First-principles data

Sc5N4 (R-3m) | r²SCAN | avg. Bader vol. (Sc): 10.5 Å³ | avg. Bader vol. (N): 14.4 Å³
CaPd$_3$Cu$_8$ (P3m1, #156) | r²SCAN | avg. Bader vol. (Ca): 11.5 Å³ | avg. Bader vol. (Pd): 17.5 Å³ | avg. Bader vol. (Cu): 12.2 Å³